First-principles data

SiPh(OMe)3 adsorbed on TiN(111), with a full layer of O in the places of the next N, and H on one O in three, non-dissociative adsorption, θ = 0.62 nm⁻²
functional: r2SCAN+rVV10
remark: an idealized termination
surface preparation energy (distortion to the adsorption geometry): 0.12 eV
distortion energy of the adsorbate, E_dist,ads: 0.10 eV
interaction energy of the deformed adsorbate and surface: -1.63 eV
nonlocal dispersion contribution to the adsorption energy: -0.75 eV

gaseous Co(tBu-dad)⁻, quintet, anion of: (1,4-di-tert-butyl-1,4-diazabutadiene)cobalt
functional: ωB97X-D3(BJ)
remark: a ground state's spin is unsure
central atom–ligand distance d(Co–N): 1.940 Å
nitrogen–cobalt–nitrogen angle: 86 °

GaMe3 adsorbed on β-Si3N4(0001) with 6.0 F and 6.0 NH per nm², non-dissociative adsorption, θ = 0.67 nm⁻²
functional: HSE06-D3//r2SCAN+rVV10
remark: not checked against measurements
adsorption energy, negative when adsorption is favourable: -0.59 eV

the reaction cyclo[C(CH2CH3)CH2CH2CH2CH2]* → cyclo[C(CH2CH3)CH2CH2CH2CH]* + H* on Si-terminated NiSi2(111)
functional: harmonic transition-state theory on r2SCAN+rVV10//rev-vdW-DF2
remark: the same calculation in rev-vdW-DF2 missed its lab check on barriers
log10(kf/s⁻¹) at 200 °C: -1.4
log10(kf/s⁻¹) at 300 °C: 1.2
log10(kf/s⁻¹) at 400 °C: 3.1
log₁₀(k_−1/s⁻¹), reverse step, per site with θ = 1 for each reacting adsorbate, T = 300 °C: 3.2